r2SCAN meta-GGA predicts that hexagonal Laves phase Fe₂Hf(101̄0) surface (8.4 Å film) has a magnetic moment of 1.4 μ_B/atom.